Calculated properties

r²SCAN+U run on Ni2ZrO4 [Fd-3m] finished: largest atomic moment = 1.70 μB, magnetisation = 0.59 T, lead of parallel spins over the best other order = 1 meV per magnetic atom
r²SCAN+DMFT at 600 K with a fixed double counting run on LuFe2 [P63/mmc] finished: magnetic ions' share of the states at the poorer edge of the gap by DMFT, taken as 0 if there is no gap or a wide band sets it = 0.00 %
r²SCAN with spin-orbit coupling in second variation run on cementite (Fe3C) finished: orbital moment of the most magnetic atom in r2SCAN = 0.052 μB
r2SCAN run on KSrP [Pnma] finished: energy of formation = -0.92 eV per atom